[GGA-PBEsol] rutile germania (space group P4₂/mnm), substitutional Ti impurity at the Ge site (TiGe), substitution level 1/8: calculated largest energy gap near the Fermi level = 1.869 eV, calculated E_gap (HOMO-LUMO) = 1.869 eV; vs expt.: undoped GeO2 (rutile, P42/mnm): band gap = 4.6 eV
[BLYP] theta-Al2O3 (space group C2/m), neutral O vacancy (site 1 of 3), 30-atom cell: calculated largest energy gap near the Fermi level = 3.382 eV, calculated E_gap (HOMO-LUMO) = 3.382 eV; vs expt.: undoped Al2O3 (θ, C2/m): band gap = 7.4 eV
[HSEsol] In₄GaSc₃N₈ (space group P3m1): calculated largest energy gap near the Fermi level = 1.792 eV, calculated E_gap (HOMO-LUMO) = 1.792 eV
[GGA-PBE] ordered Hf₀.₂₅Zr₀.₇₅O₂ (space group P4̄m2), neutral vacant Zr site (VZr) (site 1 of 2), 48-atom simulation cell: calculated largest energy gap near the Fermi level = 3.349 eV, calculated E_gap (HOMO-LUMO) = 0.395 eV
[GGA-PBE] WSSe, Cl substituting for S in a sheet, 1 in 12: calculated largest energy gap near the Fermi level = 1.546 eV, calculated E_gap (HOMO-LUMO) = 0.000 eV
[PBEsol+D3(BJ)] Sr₂H₂ClBr (space group P4mm): calculated largest energy gap near the Fermi level = 3.656 eV, calculated E_gap (HOMO-LUMO) = 3.656 eV
[GGA-PBEsol] Hf2N2O (space group C2/m), neutral Hf vacancy (next to 4 N and 3 O), 30-atom cell: calculated largest energy gap near the Fermi level = 1.112 eV, calculated E_gap (HOMO-LUMO) = 0.246 eV
[GGA-PBE] HfSnO₄ (space group Cmmm), substitutional Al impurity at the Sn site (AlSn), in-plane biaxial strain of +1.6%, (100)-oriented ({110} in the tetragonal setting), 1 of 4 sites doped: calculated largest energy gap near the Fermi level = 2.218 eV, calculated E_gap (HOMO-LUMO) = 0.000 eV
[mBJ] Ge3SiO8 (space group P2), Sb substituting for Ge (site 1 of 3), 1 in 6: calculated largest energy gap near the Fermi level = 3.056 eV, calculated E_gap (HOMO-LUMO) = 0.000 eV
[HSE] ordered Mg₀.₆Zn₀.₄O (space group C2/m), substitutional Cu impurity at the Zn site (CuZn), substitution level 1/6 (remark: doubtful): calculated largest energy gap near the Fermi level = 2.725 eV
[HSE] Rb2SBr3I3 (space group R3m), Sr substituting for Rb (site 1 of 2), 25% Sr: calculated largest energy gap near the Fermi level = 0.917 eV, calculated E_gap (HOMO-LUMO) = 0.000 eV
[optB86b-vdW] Mo₄S₃Se₂Te₃ (space group Cm): calculated largest energy gap near the Fermi level = 0.607 eV, calculated E_gap (HOMO-LUMO) = 0.607 eV
[GGA-PBE] BN (boron nitride), neutral N-on-B antisite (NB) in a sheet, 32-atom simulation cell: calculated largest energy gap near the Fermi level = 3.242 eV, calculated E_gap (HOMO-LUMO) = 3.242 eV
[HSE06@PBE] MgZn₂Te₃ (space group Cm): calculated largest energy gap near the Fermi level = 2.177 eV, calculated E_gap (HOMO-LUMO) = 2.177 eV
[HSE06@PBE] CaS (calcium sulphide) (space group R3̄m), substitutional P impurity at the S site (PS), biaxial ε∥ = +1.2% on (111), doping level 1/16: calculated largest energy gap near the Fermi level = 1.927 eV, calculated E_gap (HOMO-LUMO) = 1.076 eV, cell spin magnetic moment = 1 Bohr magnetons, maximum site-projected spin moment = 0.243 Bohr magnetons; vs expt.: undoped CaS (Fm-3m): band gap = 4.4 eV
[r²SCAN] Cd₃Se₂Te (space group Cmc2₁): calculated largest energy gap near the Fermi level = 1.123 eV, calculated E_gap (HOMO-LUMO) = 1.123 eV